Simulation summary

1. PbMg2ZnSe4 (lead magnesium zinc selenide) (Pm, no. 6): PET-MAD-S 1.6 (machine-learned potential) bulk elastic modulus 39 GPa